Simulation summary

amorphous SiOCN with 11% H (modelled as Si40O40N18C10H14), reaction Si-O + HBr → Si-Br + H-O of one molecule with one Si-O bond, at the bond with the lowest transition state found by rev-vdW-DF2 on r2SCAN+rVV10 geometries (remark: barely checked against measurements; the glass is a bond-switching model; probably about 0.2 eV too low, to judge by coupled cluster on molecules) → activation energy relative to the molecule's lowest-energy state next to the bond 0.93 eV
amorphous Si3N4 with 4.3 F and 4.3 NH per nm², etch step (*N)2SiF2 + Cl(g) → (*N)SiClF2 + *N• (Cl• breaking the Si-N back bond, from the Si side; once the site has reacted with 1 HF), Si site, starting bonds (Å): F 1.58, F 1.58, N 1.73, N 1.74, cell 1.16 nm² by RPBE//r2SCAN+rVV10 (remark: r2SCAN+rVV10 missed its lab check on barriers; a barrierless path may exist; a higher saddle may lie on the way; a lower path may exist; any barrier to the etchant's arrival is left out; its edge-sharing tetrahedra may be unusually reactive; one patch of a glass that a learned potential made; one site of one small amorphous model; semilocal DFT tends to lower or remove radicals' barriers; the saddle covers only a later part of the step; the surface is metastable, as it has a lower form) → E_a from the adsorbed state 0.79 eV
hydroxylated α-Al2O3(0001), with 15.3 bridging OH per nm², reaction O-H* + Ge(NMe2)4 → O-Ge(NMe2)3* + HNMe2 (first ligand exchange), 1.37 nm² cell by HSE06-D3(BJ)//r2SCAN+rVV10 (remark: r2SCAN+rVV10 missed its lab check on barriers) → activation energy E_a measured from the adsorbed state 2.00 eV, ΔE_TS (vs. separated reactants) 0.86 eV, reverse activation energy relative to the adsorbed products 2.14 eV, maximum rise in energy from any state to a later one on the full reaction and desorption profile 2.00 eV
otherwise adsorbate-free InP(110) surface, reaction AsH2* → AsH* + H* (decomposition of an adsorbed fragment; the group's H moves to a surface P atom that is three or more bonds from its site) at two bonded surface atoms (In-AsH2 and P-H), 1.47 nm² supercell by RPBE//r2SCAN+rVV10 (remark: r2SCAN+rVV10 missed its lab check on barriers) → activation energy barrier (E_a) 1.26 eV, activation energy of the reverse reaction 0.67 eV
otherwise clean Ge(001)-2×1, reaction C3H7* → H* + C3H6(g) (β-hydride elimination; the group's β H atom goes to a surface Ge atom that is two bonds from its site) at the two atoms of one dimer (Ge-C3H7 and Ge-H), 2.56 nm² cell by rev-vdW-DF2//r2SCAN+rVV10 (remark: not checked against measurements) → activation energy barrier (E_a) 1.52 eV, reverse activation energy from the adsorbed products 0.48 eV, maximum uphill energy along the full pathway through desorption, from any state to any later one 1.68 eV
Si0.5Ge0.5(001)-(2×1) at the Si in-plane lattice parameter (ε = −2.0%), otherwise clean, reaction SbH* → Sb* + H* (decomposition of an adsorbed fragment; the group's H moves to a surface Ge atom that is bonded to its site) bridging neighbouring atoms of two dimers in one row (Si and Si), 2.36 nm² supercell by rev-vdW-DF2//r2SCAN+rVV10 (remark: r2SCAN+rVV10 missed its lab check on barriers; one random arrangement of the alloy; the reference surface relaxed to a lower form) → activation energy barrier (E_a) 0.58 eV, activation energy of the reverse reaction 0.54 eV
H-terminated Ge(001)-(2×1) except at the reaction site, reaction Ge2H6(g) → GeH3* + GeH3* (dissociative adsorption; GeH3 goes to the Ge atom and GeH3 to the P atom) at the two atoms of one dimer (bare Ge and bare P), 2.56 nm² supercell by HSE06-D3(BJ)//r2SCAN+rVV10 with a ωB97M-V cluster correction (remark: r2SCAN+rVV10 missed its lab check on barriers) → E_a from the adsorbed state 0.86 eV, energy of the transition state above the separated reactants 0.39 eV, overall kinetic barrier (largest cumulative energy climb between any state and a later one) 0.86 eV
H-terminated Si(100)-(2×1) (one H per dimer atom), etch step F2(g) → F (on a further Si) + F (on the site's neighbour Si), with none of the surface's bonds parted (the first reaction of F2 near the Si-Si back bond of (*Si)2(*SiH)SiH; doped with P; P in place of a subsurface Si, two bonds from the site), cell area 1.18 nm² by r2SCAN+rVV10 (remark: this method missed its lab check on barriers; another bond may react more easily; for very heavy doping, and the dopant's effect is uncertain by about 0.1 eV; no saddle was found) → E_act (measured from the beginning of the reaction pathway) 0.00 eV
(10-10) face of α-quartz SiO2 carrying 7.6 vicinal silanol groups per nm², etch step (*O)3Si(OH) + HF(g) → (*O)2SiF(OH) + *OH (HF breaking the Si-O back bond), cell area 1.31 nm² by HSE06-D3(BJ)//r2SCAN+rVV10 with a ωB97M-V cluster correction (remark: r2SCAN+rVV10 missed its lab check on barriers) → E_a (from the adsorbed state) 2.06 eV, ΔE_TS vs. isolated reactants 1.42 eV
bare Cu2O(111), reaction ZnEt2 → ZnEt* + Et* (dissociative adsorption), 1.24 nm² cell by RPBE//r2SCAN+rVV10 (remark: r2SCAN+rVV10 missed its lab check on barriers; the reference surface relaxed to a lower form) → activation energy E_a measured from the adsorbed state 0.47 eV, ΔE_TS (vs. separated reactants) 0.32 eV, activation barrier for the reverse reaction 0.14 eV
hydrogen-terminated 4H-SiC(000-1) with one C-H bond per top-layer C atom, etch step (*Si)3CH + CF3(g) → (*Si)3C• + CHF3(g) (CF3• taking H), cell area 0.98 nm² by r2SCAN+rVV10 (remark: this method missed its lab check on barriers; on the hexagonally stacked one of this polytype's two terraces; semilocal DFT tends to lower or remove radicals' barriers) → E_a (from the adsorbed state) 0.14 eV, ΔE_TS vs. isolated reactants -0.05 eV, reverse activation energy relative to the adsorbed products 0.49 eV, largest forward energy span between any two states of the reaction profile, including desorption 0.29 eV
LaF3(0001), ligand transfer F* + Ga(NMe2)3 → NMe2* + GaF(NMe2)2, which hands NMe2 to a top La atom (originally bonded to 9 F), 1.33 nm² supercell by HSE06-D3(BJ)//r2SCAN+rVV10 (remark: r2SCAN+rVV10 missed its lab check on barriers; a higher saddle may lie on the way; a lower path may exist) → E_a from the adsorbed state 1.70 eV, ΔE_TS (relative to the separated reactants) -0.20 eV, reverse activation energy from the adsorbed products 0.25 eV, effective activation energy E_a,eff (largest uphill climb from any state to a later one, desorption included) 2.98 eV
wurtzite ZnO(0001) with a bridging hydroxyl coverage of 5.6 OH/nm², reaction O-H* + O-InMe2* → (O)2InMe* + CH4 (later ligand exchange; following O-H* + InMe3 → O-InMe2* + CH4; the grafted In is bonded to one O and one OH of the surface), 1.08 nm² supercell by RPBE//r2SCAN+rVV10 (remark: r2SCAN+rVV10 missed its lab check on barriers; may be largely strain; the polar slab has an unscreened field) → reaction barrier starting from an intermediate, E_act 1.18 eV, ΔE‡_rev, largest rise from a minimum to a saddle 0.86 eV
fluorinated anatase TiO2(101), with 5.2 terminal F and 5.2 bridging F per nm², etch step *TiF2 + *O + HF(g) + H2O(g) → *TiF2-F + *O-H + H2O(g), where F is shared with Ti (HF splitting its H-F bond over TiF2 and O, with H2O as the proton's relay), 1.16 nm² supercell by r2SCAN+rVV10 (remark: not checked against measurements; a higher saddle may lie on the way; the saddle covers only a later part of the step) → E_a from the adsorbed state 0.66 eV, ΔE_TS (relative to the separated reactants) -0.31 eV, effective activation energy E_a,eff (largest uphill climb from any state to a later one, desorption included) 1.40 eV
clean GaSb(110), etch step (*Sb)2(*SbBr)GaBr → the surface without it + GaBr(g) (GaBr leaving; once the site has reacted with 1 Br2), 1.58 nm² supercell by rev-vdW-DF2//r2SCAN+rVV10 (remark: not checked against measurements; it's only for a move to another site; the saddle may be that of another motion) → forward activation energy 1.27 eV, reverse activation energy from the adsorbed products 0.67 eV, effective activation energy E_a,eff (largest uphill climb from any state to a later one, desorption included) 1.43 eV
(10-10) face of GaN with one F adsorbed on each topmost Ga site and one H on each topmost N site, etch step *GaF + *NH + HF(g) + H2O(g) → *GaF-F + *NH-H + H2O(g) (HF splitting its H-F bond over GaF and NH, with H2O as the proton's relay), cell area 0.99 nm² by r2SCAN+rVV10 (remark: not checked against measurements; a higher saddle may lie on the way; the saddle covers only a later part of the step) → E_a (from the adsorbed state) 1.63 eV, ΔE_TS vs. isolated reactants 0.22 eV, largest forward energy span between any two states of the reaction profile, including desorption 2.12 eV
five-coordinate site of α-AlF3(01-12), ligand transfer F* + SiBr4 → Br* + SiFBr3, which hands Br to a top Al atom (originally bonded to 5 F), 1.92 nm² supercell by ωB97M-V//r2SCAN+rVV10 (remark: r2SCAN+rVV10 missed its lab check on barriers) → E_a from the adsorbed state 0.15 eV, ΔE_TS (relative to the separated reactants) -0.54 eV, reverse barrier (from the adsorbed state) 0.14 eV
clean rutile SnO2(110) surface, etch step CH2F2(g) → CH2F (on 1 O and 1 Sn) + F (on 1 Sn) (CH2F2 breaking its C-F bond), cell area 1.29 nm² by HSE06-D3(BJ)//r2SCAN+rVV10 (remark: not checked against measurements; sensitive to the slab's thickness) → E_a (from the adsorbed state) 1.24 eV, ΔE_TS vs. isolated reactants 0.46 eV, reverse barrier height 2.71 eV
Pd(111) with a terrace Br density of 1.0 per nm², etch step *Pd + *Br → PdBr(g) (the Pd is an adatom, and takes Br from the terrace), 1.05 nm² supercell by rev-vdW-DF2//r2SCAN+rVV10 (remark: not checked against measurements; a higher saddle may lie on the way; its electronic state is in doubt) → forward activation energy 0.14 eV, reverse activation energy from the adsorbed products 0.12 eV
clean InAs(001)-β2(2×4), reaction CCl4(g) → CCl3* + Cl* (dissociative adsorption; CCl3 goes to the As atom and Cl to the In atom) at a threefold atom at the trench's edge and the dimer atom that it bears (bare In and bare As), 2.96 nm² supercell by r2SCAN+rVV10 (remark: this method missed its lab check on barriers; its electronic state is in doubt) → E_a from the adsorbed state 0.47 eV, energy of the transition state above the separated reactants -0.06 eV, activation energy of the reverse reaction 2.13 eV, overall kinetic barrier (largest cumulative energy climb between any state and a later one) 0.47 eV
bare bixbyite In2O3(111), etch step CCl4(g) → CCl3 (near the surface, with no covalent bond to it) + Cl (on 2 In), where the CCl3 is held as a cation (CCl4 breaking its C-Cl bond), 1.78 nm² cell by HSE06-D3(BJ)//r2SCAN+rVV10 (remark: not checked against measurements) → E_a (from the adsorbed state) 0.88 eV, ΔE_TS vs. isolated reactants 0.02 eV, reverse barrier height 0.20 eV, E_a,overall (largest value of later-state energy minus earlier-state energy) 0.88 eV
m-ZrO2(-111) fluorinated to 18.0 F per nm², ligand transfer F* + In(CH3)3 → CH3* + InF(CH3)2, which hands CH3 to a top Zr atom (originally bonded to 5 F and 3 O), 1.33 nm² supercell by rev-vdW-DF2//r2SCAN+rVV10 (remark: r2SCAN+rVV10 missed its lab check on barriers; a lower path may exist; the starting site has a lower form; the surface is metastable, as it has a lower form) → E_a from the adsorbed state 0.44 eV, ΔE_TS (relative to the separated reactants) -0.01 eV, reverse activation energy from the adsorbed products 0.20 eV
(001) surface of monoclinic HfO2, hydroxylated with 7.6 bridging OH per nm², reaction O-H* + (O)2Zr(C5H5)(NMe2)* → (O)3Zr(C5H5)* + HNMe2 (later ligand exchange; following O-H* + ZrCp(NMe2)3 → O-Zr(C5H5)(NMe2)2* + HNMe2 and then O-H* + O-Zr(C5H5)(NMe2)2* → (O)2Zr(C5H5)(NMe2)* + HNMe2; the grafted Zr is bonded to three O of the surface), cell area 1.06 nm² by r2SCAN+rVV10 (remark: this method missed its lab check on barriers; a higher saddle may lie on the way) → reaction barrier 0.90 eV, reverse activation energy relative to the adsorbed products 0.30 eV
ZnF2(110), ligand transfer F* + Hacac → acac* + HF, which hands acac to a top Zn atom (originally bonded to 5 F), 1.65 nm² supercell by rev-vdW-DF2//r2SCAN+rVV10 (remark: r2SCAN+rVV10 missed its lab check on barriers; a lower path may exist) → E_a from the adsorbed state 0.98 eV, ΔE_TS (relative to the separated reactants) -0.48 eV, reverse activation energy from the adsorbed products 0.08 eV